{"compound": "Fe2TlS3", "space_group": "Cmcm", "system": "neutral S vacancy (4-fold site), 24-atom cell", "method": "HSE06 hybrid DFT", "remark": "doubtful: the cells may be in different spin or electronic states, so their differences needn't come from the stated change", "net spin moment of the cell [μB]": 30}
{"compound": "Ta3WMo2", "system": "(100) film, about 9 Å thick (on the ordered crystal's own axes), with Cr for the outermost Mo", "method": "DFT (PBEsol)", "remark": "doubtful", "density of states within about 0.2 eV of the Fermi level [states/eV per atom]": 0.983}
{"compound": "Ag₂MnSbSe₄", "space_group": "Pmn2₁", "method": "DFT-LDA", "density of states within about 0.4 eV of the Fermi level [states/eV per atom]": 0.320, "spin polarisation near the Fermi level [%]": 76.20, "largest spin moment on one atom [μB]": 3.836}
{"compound": "CaNi3O4", "space_group": "Pm-3n", "system": "P substituting for O, 1 in 16", "method": "HSE06 hybrid DFT", "net spin moment of the cell [μB]": 1, "largest spin moment on one atom [μB]": 0.354}
{"compound": "HfTiNbN₃", "space_group": "P3m1", "method": "SevenNet-0 (machine-learned potential)", "bulk modulus [GPa]": 281}
{"compound": "In₂TiF₆", "space_group": "C2/m", "system": "point defect O_F (site 1 of 2), on 1 of 18 sublattice sites", "method": "HSE06 hybrid DFT", "computed widest gap near the Fermi level [eV]": 0.977, "computed gap between filled and empty levels [eV]": 0.913, "net spin moment of the cell [μB]": 1, "largest spin moment on one atom [μB]": 0.138}
{"compound": "gillardite (H₆Cu₃NiO₆Cl₂)", "system": "point defect V_O⁰, supercell size: 36 atoms", "method": "HSE06 hybrid DFT", "computed gap between filled and empty levels [eV]": 1.575, "net spin moment of the cell [μB]": 8, "largest spin moment on one atom [μB]": 1.747}
{"compound": "BaNiSn₂", "space_group": "R3̄m", "method": "PET-OMat-S (machine-learned potential)", "lowest optical phonon at the zone centre (negative if imaginary) [cm⁻¹]": 81.69}
{"compound": "TiMoC", "space_group": "R3m", "system": "point defect V_C⁰ (site 2 of 2), 24-atom cell, chemical potentials of the pure elements", "method": "r2SCAN+SOC", "formation energy [eV]": 1.9}
{"compound": "Pd4Ni", "space_group": "R-3m", "system": "neutral Ni vacancy, 35-atom cell", "method": "r2SCAN meta-GGA", "mean outward shift of the defect site's first shell of neighbours [Å]": -0.011, "largest shift of a host atom [Å]": 0.050}
{"compound": "K2PdS2", "space_group": "Pbam", "system": "(100) surface, 10.2 Å film", "method": "DFT (PBEsol)", "ionization potential [eV]": 3.7}
{"compound": "Ag2ZnF5", "space_group": "Cmcm", "method": "HISS", "computed band gap [eV]": 0.0}
{"compound": "TiTaW2", "space_group": "F-43m", "system": "neutral W vacancy (next to 4 Ta and 4 W), 32-atom cell", "method": "r2SCAN meta-GGA", "density of states within about 0.4 eV of the Fermi level [states/eV per atom]": 0.950}
{"compound": "V2Al", "space_group": "I4/mmm", "system": "neutral V-on-Al antisite, 27-atom cell", "method": "HSE06 hybrid DFT", "density of states within about 0.4 eV of the Fermi level [states/eV per atom]": 0.617}
{"compound": "NaLiMnS₂", "space_group": "P1", "system": "point defect Li_Na⁰, 30-atom cell, chemical potentials of the pure elements", "method": "WC", "remark": "doubtful: it includes the strain energy of another functional's geometry", "formation energy [eV]": 0.1}
{"compound": "Sr₂PtI", "space_group": "P2₁/m", "system": "point defect V_Sr⁰ (7-fold site), 32-atom cell, chemical potentials of the pure elements", "method": "PET-MAD-S 1.6 (machine-learned potential)", "formation energy [eV]": 1.6}
{"compound": "Ta₄MoSe₁₀", "space_group": "Cm", "system": "point defect V_Se⁰ (site 1 of 10), supercell size: 45 atoms", "method": "HSE06+D3(BJ)", "density of states within about 0.4 eV of the Fermi level [states/eV per atom]": 0.399}
{"compound": "Cs2Li4AsSb", "space_group": "Pmm2", "system": "Pt substituting for Li (next to 1 As, 3 Li and 2 Sb), 1 in 16", "method": "SOGGA", "computed gap between filled and empty levels [eV]": 0.000}
{"compound": "Pd₄Bi₃", "space_group": "I4/mmm", "method": "HSE06 hybrid DFT", "density of states within about 0.4 eV of the Fermi level [states/eV per atom]": 0.285}
{"compound": "Sr₂Bi₂O₂S₃", "space_group": "C2/m", "method": "DFT (PBEsol)", "computed widest gap near the Fermi level [eV]": 1.358, "computed gap between filled and empty levels [eV]": 1.358}
{"compound": "Ti8C4N3O", "space_group": "R-3m", "system": "B substituting for C (site 1 of 2), 1 in 8", "method": "HSE06 hybrid DFT", "density of states within about 0.4 eV of the Fermi level [states/eV per atom]": 0.254}
{"compound": "Cd₇HgSe₈", "space_group": "P3m1", "system": "point defect S_Se (site 4 of 8), on 1 of 24 sublattice sites", "method": "HSE06 hybrid DFT", "computed widest gap near the Fermi level [eV]": 1.195, "computed gap between filled and empty levels [eV]": 1.195}
{"compound": "YPdBC", "space_group": "P4/nmm", "system": "(100) surface, 9.3 Å film", "method": "BEEF-vdW", "work function [eV]": 3.9}
{"compound": "Ge₆TeSe₅", "space_group": "Cm", "method": "r2SCAN meta-GGA", "remark": "doubtful", "hole mass (harmonic mean over directions) [m_e]": 0.255}
{"compound": "CoNi4Cu", "space_group": "P4/mmm", "system": "(101) surface, 7.2 Å film", "method": "DFT (PBEsol)", "density of states within about 0.2 eV of the Fermi level [states/eV per atom]": 1.368, "spin polarisation near the Fermi level [%]": -75.16, "largest spin moment on one atom [μB]": 1.853}
{"compound": "Sc₈P₃S₄O", "space_group": "R3̄m", "system": "point defect As_P, on 1 of 6 sublattice sites", "method": "r2SCAN meta-GGA", "substitution energy [eV]": 0.5}
{"compound": "TiFeCoGa", "space_group": "F4̄3m", "system": "(110)-oriented surface, film thickness 6.1 Å", "method": "DFT (PBEsol)", "surface energy [J/m2]": 2.6}
{"compound": "orthorhombic AgInSe₂", "system": "(100)-oriented surface, film thickness 7.3 Å", "method": "r2SCAN meta-GGA", "ionization potential [eV]": 6.0}
{"compound": "SrNi₂Si₂N", "space_group": "I4/mmm", "system": "point defect Si_Ni⁰, supercell size: 30 atoms", "method": "r2SCAN meta-GGA", "density of states within about 0.4 eV of the Fermi level [states/eV per atom]": 0.331}
{"compound": "GaAl₄PAs₄", "space_group": "Cm", "system": "(010)-oriented surface, film thickness 8.0 Å", "method": "rSCAN", "remark": "doubtful: it includes the strain energy of another functional's geometry", "surface energy [J/m2]": 0.9}
{"compound": "Zr₃Zn₄In₂", "space_group": "C2/m", "method": "DFT (PBEsol)", "formation energy [eV/atom]": -0.3}
{"compound": "triclinic BiTaO₄", "system": "point defect Zr_Bi (site 2 of 2), on 1 of 4 sublattice sites", "method": "r2SCAN-L", "remark": "doubtful: it includes the strain energy of another functional's geometry", "substitution energy [eV]": -3.9}